{"compound": "WSSe", "space_group": "Pnnm", "method": "r2SCAN+D3(BJ)", "lattice constant a [Å]": 5.587, "lattice constant b [Å]": 12.81, "lattice constant c [Å]": 3.234, "density [g/cm³]": 8.464, "mean distance to the nearest neighbour [Å]": 2.443, "mean spacing of the layers [Å]": 6.404}
{"compound": "Li₂CrF₆", "space_group": "P4₂/mnm", "system": "Vac_F⁰ defect (site 1 of 2), 36-atom cell", "method": "DFT-HSE06", "calculated gap between filled and empty levels [eV]": 0.473, "net spin moment of the cell [μB]": 9, "largest spin moment on one atom [μB]": 2.802}
{"compound": "MgBi₂O₆(001) surface", "space_group": "P4₂/mnm", "system": "9.8 Å film", "method": "DFT-HSE06", "surface energy [J/m2]": 1.53}
{"compound": "Y₄Ge₂N", "space_group": "I4/mmm", "method": "r2SCAN+rVV10", "energy of formation [eV/atom]": -1.20}
{"compound": "In2Al2AsSb3", "space_group": "P-4m2", "system": "neutral As-on-Sb antisite (next to 4 In), 32-atom cell", "method": "M11", "calculated widest gap near the Fermi level [eV]": 4.477, "calculated gap between filled and empty levels [eV]": 4.477}
{"compound": "Ti3TaNb2Ru6", "space_group": "P-3m1", "system": "(10-10) surface, 11.4 Å film", "method": "DFT-r2SCAN", "surface energy [J/m2]": 2.50}
{"compound": "AgGa2AsSe2", "space_group": "I-4m2", "system": "Zn substituting for Ga, 1 in 10", "method": "DFT-r2SCAN", "substitution energy [eV]": 0.46}
{"compound": "Sr₂Zn₃As₂O₂(100) surface", "space_group": "I4/mmm", "system": "8.1 Å film", "method": "DFT-HSE06", "calculated smallest direct gap [eV]": 1.185}
{"compound": "MgAuIn", "system": "(110) slab, about 9 Å thick, with Hg for the outermost Au", "method": "WC", "density of states within about 0.2 eV of the Fermi level [states/eV per atom]": 0.469}
{"compound": "KClF₂", "space_group": "R3̄m", "method": "DFT-HSE06", "lattice constant a [Å]": 4.338, "lattice constant c [Å]": 17.34, "density [g/cm³]": 1.984, "mean distance to the nearest neighbour [Å]": 2.065, "shortest distance between two atoms [Å]": 1.849}
{"compound": "Sc₄IrNiCu₂", "space_group": "R3̄m", "system": "Sc_Cu⁰ defect, 32-atom cell", "method": "DFT-r2SCAN", "density of states within about 0.4 eV of the Fermi level [states/eV per atom]": 0.678}
{"compound": "stannite-type Cu₂ZnGeTe₄", "system": "Si_Ge defect, 1 in 4", "method": "HSE12s", "calculated widest gap near the Fermi level [eV]": 0.509, "calculated gap between filled and empty levels [eV]": 0.509}